DFT results

Rb₃SeF (Pm-3m) was studied in r²SCAN+rVV10, where its volume per atom equals 30.2 Å³ per atom.
Within r²SCAN+rVV10, Rb₂Cs₂OI₂ (I4/mmm) is found to have a volume per atom of 41.8 Å³ per atom.
AgFr₅Cl₄ (I4/mmm) was studied in r²SCAN+rVV10, where its volume per atom equals 45.5 Å³ per atom.
Within r²SCAN+U, NiCo₂Mn₃P₆O₂₄ (P1) is found to have a volume per atom of 11.5 Å³ per atom.